Simulation summary

[r²SCAN] Ta-doped Σ3 (111)[1-10] coherent twin grain boundary of fcc Ir, substituting for Ir, 1.3 solute atoms per nm²: shortest tantalum-iridium distance = 2.71 angstrom, net Bader charge of the Ta solute atom = 1.77 e, increase in normal expansion over the pure, solute-free grain boundary = 0.02 angstrom